DFT results

formula, system, method, remark, result
B adsorbed on Mo(100), "B areal density 1.3 nm⁻², minimum-energy site", BEEF-vdW on rescaled rev-vdW-DF2 geometries, the same calculation in rev-vdW-DF2 missed its lab check on pure metals, binding energy of B to the surface with respect to gaseous BH3 minus 3/2 H2 (negative when exothermic) -2.11 eV
atomic B on the Si-terminated MnP-type RhSi(011) surface, "axes b < a < c, 1.3 B atoms/nm², most stable site", r²SCAN+rVV10 on rescaled rev-vdW-DF2 geometries, the same calculation in rev-vdW-DF2 missed its lab check on pure metals, binding energy of B to the surface with respect to gaseous BH3 minus 3/2 H2 (negative when exothermic) -0.02 eV
"single Ne atom on free-standing monolayer 1H-MoS2 with two S vacancies, one per face, as close together as possible", -, RPBE-D3(0) on r²SCAN+rVV10 geometries, r2SCAN+rVV10 missed its lab check on the few such cases measured, physisorption binding energy E_b (negative for a bound state) -0.052 eV
atomic S on the Si-terminated C49-TiSi2(021) surface, "axes a < c < b, 1.2 S atoms/nm², most stable site", r²SCAN+rVV10 on rescaled rev-vdW-DF2 geometries, the same calculation in rev-vdW-DF2 missed its lab check on pure metals; the real surface would probably be partly covered by its own adatoms, "ΔE_S = E(S*) − E(*) − [E(H2S, gas) − E(H2, gas)] -1.93 eV"
S_ad on RhAl(110) (mixed Al/Rh termination), "S areal density 1.3 nm⁻², minimum-energy site", rev-vdW-DF2, this method missed its lab check on pure metals, "ΔE_S = E(S*) − E(*) − [E(H2S, gas) − E(H2, gas)] -1.57 eV"
O adsorbed on Ru(10-11), "O areal density 1.5 nm⁻², minimum-energy site", r²SCAN+rVV10 on rescaled rev-vdW-DF2 geometries, the same calculation in rev-vdW-DF2 missed its lab check on pure metals, "ΔE_O = E(O*) − E(*) − [E(H2O, gas) − E(H2, gas)] -0.70 eV"